DFT results

orthorhombic zirconium titanium silicide ZrTiSi4 (Amm2, No. 38), (001) plane strained biaxially by +1.2%
functional: DFT (PBEsol)
mean atomic volume: 15.4 A^3/atom